formula & case & theory & remark & lg θ$_{eq}$ for molecular adsorption at 250 °C, with no reactions considered \\
\hline
amorphous HfO$_{2}$ with 6.7 OH/nm² & (diethylamino)trimethylsilane adsorbed, at a gas pressure of 10 Pa, in a 1.19 nm² simulation cell & transition-state theory on ωB97M-V//r²SCAN+rVV10 & not checked against measurements; one patch of a glass that a learned potential made & -4.8 \\